DFT results

When Hᵢ⁰ in Ga₂MnWO₈ (gallium manganese tungsten oxide) (Cmmm) (24 atoms per supercell) is calculated with DFT-PBEsol, the net spin moment of the cell is 5 μB and the largest spin moment on one atom is 2.416 μB.
When the (100) surface of CsAgCl2 (P4/nmm) (7.4 Å film) is calculated with DFT-HSE06, the theoretical band gap is 3.81 eV. In experiments on CsAgCl2 (Cmcm), the optical gap is 4.38 eV (powder, indirect, microcrystals grown with NaCl additive (Na/Ag = 0.5), Tauc plot).
When a S dopant on a Se site (next to 3 Mg and 3 Sc) in MgScSe<sub>2</sub> (P-3m1) (site fraction 1/18) is calculated with DFT-PBEsol, the density of states within about 0.4 eV of the Fermi level is 0.343 states/eV per atom.
When YScCS (R3m) is calculated with MACE-MPA-0 (machine-learned potential), the elastic constant C44 is 93.01 GPa, the Poisson's ratio (Hill average) is 0.215, the longitudinal speed of sound in a polycrystal is 7.143 km/s, the transverse speed of sound in a polycrystal is 4.302 km/s and the elastic Debye temperature is 549.7 K.
We ran DFT-r2SCAN on a Mg dopant on a Co site in Co<sub>3</sub>Si (P6<sub>3</sub>/mmc) (site fraction 1/18) and found that its lattice constant a is 4.942 Å, its lattice constant c is 3.939 Å, its mean distance from the doped site to its 12 nearest neighbours is 2.502 Å and its change in volume per atom is 2.331 %.
We ran DFT-PBEsol on YFeO<sub>3</sub> orthoferrite(100) (8.3 Å thin film) and found that its density of states within about 0.2 eV of the Fermi level is 0.468 states/eV per atom, its spin polarisation near the Fermi level is -67.38 % and its largest spin moment on one atom is 2.874 μB.
We ran WC on a Ti dopant on a Zr site (17-fold site) in Zr<sub>5</sub>CSb<sub>3</sub> (P6<sub>3</sub>/mcm) (site fraction 1/20) (remark: doubtful: it includes the strain energy of another functional's geometry) and found that its substitution energy is 0.71 eV.
When Pt<sub>5</sub>Al(10-10) (P-62m) (16.6 Å thin film) is calculated with r2SCAN+SOC (remark: doubtful: it includes the strain energy of another functional's geometry), the surface energy is 2.01 J/m².